| crystal | space group | theory | volume [Å³/atom] |
|---|---|---|---|
| CdZnSSe | P-4m2 | N12 | 23.5 |